Computed values

| Crystal | Symmetry | System | Theory | Remark | Result |
|---|---|---|---|---|---|
| Ca1 Cu3 Mg3 | P6_3/m | (0001) face, t_film = 4.2 Å | r²SCAN+D3(BJ)-ATM | doubtful | density of states within about 0.2 eV of the Fermi level 0.440 states/eV per atom |
| cobalt diselenide | - | film with its surfaces parallel to the (100) planes, ≈9-Å-thick layer | DFT (LDA) | - | density of states within about 0.2 eV of the Fermi level 0.627 states/eV per atom |
| Nb6 Pt1 V1 | I4/mmm | (100) face, t_film = 9.1 Å | DFT-HSE06 | - | density of states within about 0.2 eV of the Fermi level 0.723 states/eV per atom |
| SrCaAg | C2/m | (001) surface, 7.2 Å film | r²SCAN+SOC | - | density of states within about 0.2 eV of the Fermi level 0.933 states/eV per atom |
| Ni2CuAl3 | P4/mmm | - | DFT-PBEsol | - | density of states within about 0.2 eV of the Fermi level 0.319 states/eV per atom; shear modulus (Hill average) 70.60 GPa; Young's modulus (Hill average) 184.5 GPa; elastic constant C11 200.2 GPa; elastic constant C12 148.2 GPa; elastic constant C13 132.6 GPa |
| V4 W5 | I4/mmm | - | DFT-r2SCAN | - | density of states within about 0.2 eV of the Fermi level 0.749 states/eV per atom |
| Cu1 La3 | Imm2 | (100) face, t_film = 5.4 Å | DFT-PBEsol | doubtful | density of states within about 0.2 eV of the Fermi level 1.464 states/eV per atom |
| Mg4CuIn | C2/c | (100) surface, 7.6 Å film | DFT-HSE06 | - | density of states within about 0.2 eV of the Fermi level 0.467 states/eV per atom |
| Sr1 Zn2 | P6/mmm | (10-11) face, t_film = 14.2 Å | DFT-r2SCAN | - | density of states within about 0.2 eV of the Fermi level 0.800 states/eV per atom |
| Ge1 La1 O1 Rh1 | P4/nmm | (100) face, t_film = 4.1 Å | WC | doubtful: the k-mesh, or the interpolation on it, may be too coarse | density of states within about 0.2 eV of the Fermi level 0.153 states/eV per atom |
| Nb1 S1 Se3 W1 | Pmn2_1 | 2D form, 1-layer-thick film | DFT-r2SCAN | - | density of states within about 0.2 eV of the Fermi level 0.419 states/eV per atom |
| Ti2WMoC4 | C2/m | (010) surface, 7.6 Å film | DFT-r2SCAN | - | density of states within about 0.2 eV of the Fermi level 0.480 states/eV per atom |